We ran PET-OMat-S (machine-learned potential) on MnFe4Pd2Ni3 (P4mm) and found that its lowest optical phonon at the zone centre (negative if imaginary) is 59.45 cm⁻¹.

When defect chalcopyrite ZnIn₂Se₄ is calculated with DFT-PBE, the electron effective mass is 0.12 electron masses.

When Sn₃SiO₈ (Cmmm) (at 10 GPa) is calculated with DFT (LDA), the volume is 10.5 Å³ per atom.

We ran DFT-PBE on MnPtNi₂ (Pmm2) (-1.6% biaxial strain in the (010) plane) and found that its longest distance from Pt to its first shell of neighbours is 2.737 Å and its strain normal to the (010) plane is 1.693 %.

When HfGeO4 (Cmmm) (+2% biaxial strain in the (001) plane, other dimensions held) is calculated with HSE06@PBE, the calculated smallest direct gap is 3.368 eV.

When BiSbO₄ (Cmmm) (+0.8% uniaxial strain along [010]) is calculated with DFT-PBEsol, the calculated smallest direct gap is 1.844 eV.

When Al7As4Sb3 (R3m) is calculated with MACE-MPA-0+D3(BJ) (machine-learned potential), the lowest optical phonon at the zone centre (negative if imaginary) is 31.66 cm⁻¹.

We ran DFT (LDA) on TiAl2 (Cmmm) and found that its density of states within about 0.2 eV of the Fermi level is 0.434 states/eV per atom.

When TiMoSTe₃ (P3m1) is calculated with r²SCAN+rVV10 (remark: doubtful: so small a gap may close between the k-points), the calculated band gap is 0.06 eV.

We ran DFT-PBE on RbKBrI (P4/mmm) (+3.6% biaxial strain in the (001) plane, other dimensions held) and found that its mean distance to the nearest neighbour is 3.605 Å, its shortest distance from Br to its first shell of neighbours is 3.605 Å and its longest distance from Br to its first shell of neighbours is 3.671 Å.

We ran DFT-PBEsol on SnSSe (Cm) and found that its mean distance from the Sn site to its 6 nearest neighbours is 2.645 Å.

We ran PET-OMat-S (machine-learned potential) on La₂NiLiSb₄ (P4̄m2) and found that its shear modulus (Hill average) is 29.15 GPa, its Young's modulus (Hill average) is 75.40 GPa, its elastic constant C11 is 107.6 GPa, its elastic constant C12 is 40.10 GPa, its elastic constant C13 is 47.50 GPa and its elastic constant C33 is 70.38 GPa.

When Y3Ru (Pnma) (-2% biaxial strain in the (001) plane) is calculated with DFT-PBEsol, the volume is 25.1 Å³ per atom.

We ran DFT-r2SCAN on Na (P63/mmc) and found that its density of states within about 0.2 eV of the Fermi level is 0.452 states/eV per atom and its mean Fermi velocity is 10.57 10⁵ m/s.

When BaCaTi₂O₆ (Cmcm) is calculated with MACE-MPA-0 (machine-learned potential), the volume is 12.4 Å³ per atom.

We ran DFT-PBEsol on Mg3ZnO4 (P4/mmm) (-1.5% uniaxial strain along [001]) and found that its energy relative to the unstrained cell is 1.692 meV/atom and its uniaxial stress, positive in tension is -3.768 GPa.

When LaIn₃ (Pm3̄m) is calculated with vdW-DF-cx, the density of states within about 0.2 eV of the Fermi level is 0.523 states/eV per atom, the shear modulus (Hill average) is 32.60 GPa, the Young's modulus (Hill average) is 82.29 GPa, the elastic constant C11 is 95.25 GPa, the elastic constant C12 is 38.89 GPa and the elastic constant C44 is 35.92 GPa.

When Bi5Sb3Se12 (Pm) is calculated with PBE+D3(BJ), the volume is 27.0 Å³ per atom.

When Al₄TeSeS₂ (P3m1) (+1% biaxial strain in the (0001) plane) is calculated with DFT-HSE06, the calculated band gap is 1.20 eV.

When TiSiC2 (P3m1) is calculated with optB88-vdW (remark: doubtful: it includes the strain energy of another functional's geometry), the formation energy is -0.25 eV per atom.

When SiO2 (P6222) (-2.4% biaxial strain in the (0001) plane) is calculated with Tersoff (force field), the energy relative to the unstrained cell is 5.298 meV/atom and the mean in-plane stress, positive in tension is -2.452 GPa.

When InGa₃Al₂As₆ (P3m1) is calculated with PET-OMAD-S (machine-learned potential), the volume is 23.7 Å³ per atom.

When MgGeSn4O6 (P4mm) is calculated with DFT (LDA), the hole mass (harmonic mean over directions) is 1.659 m_e.

When WMo₂N₃ (P3̄m1) (+1% biaxial strain in the (0001) plane) is calculated with DFT-PBEsol, the strain normal to the (0001) plane is -0.574 %.